{"compound": "Ta2NbSi", "space_group": "Ama2", "method": "DFT (PBEsol)", "lattice parameter a [Å]": 5.100, "lattice parameter b [Å]": 7.146, "c-axis length [Å]": 7.146, "density ρ [g/cm³]": 12.32, "mean distance to the closest neighbouring atom [Å]": 2.597}
{"compound": "VTe2", "space_group": "P-6m2", "system": "+2% biaxial strain parallel to (0001)", "method": "SOGGA", "maximum atom-resolved spin moment [μB]": 0.965}
{"compound": "ScAgZnAl", "space_group": "F-43m", "system": "using the ScCuZnAl cell parameters", "method": "DFT (PBEsol)", "intrinsic resistivity at 300 K [μΩ cm]": 10.0}
{"compound": "NbWSiC3", "space_group": "P3m1", "method": "HSE06 hybrid DFT", "average DOS within approximately ±0.2 eV of the Fermi level [states/eV per atom]": 0.287, "isotropic shear modulus μ (Hill approximation) [GPa]": 94.55, "isotropic Young's modulus in the Voigt–Reuss–Hill (VRH) scheme [GPa]": 250.2, "elastic modulus C11 [GPa]": 402.7, "elastic modulus C12 [GPa]": 131.8, "elastic modulus C13 [GPa]": 151.2}
{"compound": "MgHgZn2S4", "space_group": "P-4m2", "method": "HISS", "elastic modulus C13 [GPa]": 61.45, "elastic modulus C33 [GPa]": 95.52, "elastic modulus C44 [GPa]": 37.73, "Poisson's ratio (Hill)": 0.333, "polycrystalline longitudinal sound velocity [km s⁻¹]": 4.835, "vt (polycrystal) [km s⁻¹]": 2.422}
{"compound": "Au3BiTe4", "space_group": "C2/m", "system": "on the lattice of Ag3BiTe4", "method": "HSE06 hybrid DFT", "calculated band-gap energy [eV]": 0.00}
{"compound": "Hf2TaNbGe2", "space_group": "P-4m2", "method": "MS1", "mean atomic volume [A^3/atom]": 18.0}
{"compound": "In3BN4", "space_group": "P-43m", "method": "DFT (PBEsol)", "Poisson's ratio (Hill)": 0.300, "polycrystalline longitudinal sound velocity [km s⁻¹]": 6.369, "vt (polycrystal) [km s⁻¹]": 3.404, "Debye temperature derived from elastic moduli [K]": 489.2}